{"formula": "ordered Cd₀.₂₅Zn₀.₇₅Te", "sg": "#215", "xc": "HSE06", "computed bandgap energy [eV]": 1.9}
{"formula": "La3ZnCd2", "sg": "P4/mmm", "xc": "HSE06", "density of electronic states g(E) within roughly 0.2 eV on either side of the Fermi level [states/eV per atom]": 0.905, "modulus of rigidity (Hill average) [GPa]": 23.85, "Young's modulus (Voigt–Reuss–Hill average) [GPa]": 60.79, "c11 [GPa]": 63.27, "c12 [GPa]": 37.71, "c13 [GPa]": 34.60}